With DFT (PBEsol), we obtain for tetragonal TaNb<sub>2</sub>Mn<sub>3</sub> (space group P4/mmm) an elastic constant C<sub>33</sub> of 474.4 GPa, an elastic constant C<sub>44</sub> of 71.14 GPa, a Voigt-Reuss-Hill Poisson ratio ν<sub>VRH</sub> of 0.316, a polycrystalline longitudinal sound velocity of 6.017 km/s, an aggregate shear-wave velocity V<sub>S</sub> of 3.120 km/s and a Debye temperature from elastic constants of 432.8 K.